Computed values

Ge (P6$_3$/mmc, #194), interstitial Na at the I3 (T2) stacking fault on (0001), charge state +1 / r2SCAN (VASP) / net Bader charge on Na at the most stable site in or next to the fault: 0.8 e / minimum Na–Ge separation for the most stable site at or adjacent to the fault: 2.730 Å / net atomic charge of Na from Bader analysis, far from the fault: 0.8 e / minimum Na–Ge distance far from the fault plane: 2.728 Å
AlH$_3$(N(CH$_3$)$_3$)/Al$_3$Ti(110) (Al-terminated) / detailed balance with unit sticking on RPBE//rev-vdW-DF2 (remark: the same calculation in rev-vdW-DF2 missed its lab check on binding energies) / base-10 logarithm of the desorption rate constant in s⁻¹ at 200 °C: 11.6 / base-10 logarithm of the desorption rate constant in s⁻¹ at 300 °C: 12.6 / base-10 logarithm of the desorption rate constant in s⁻¹ at 400 °C: 13.3
gas-phase dissociative electron attachment e⁻ + ZnMe(OH) → Zn(OH)⁻ + CH3 / PBE0-D3(BJ)//ωB97X-D3(BJ) (remark: not checked against measurements) / thermodynamic threshold energy at 0 K: 1.66 eV
the aqueous oxidation of the Ge-Ge bond of GeH(GeH3)F-GeH3 (a cluster model of germanium) by peracetic acid, 3 further explicit waters, etchant at 1 mol/L, multistep oxidation / PBE0-D3(BJ)/SMD//B3LYP-D4 (remark: this method missed its lab check; in ωB97M-V/SMD it lies below a neighboring minimum, so is no barrier from that side) / Gibbs energy change at 25 °C on going from the separated reactants to transition state 1 (Ge-O formation accompanied by 2 H transfers): 56.4 kJ/mol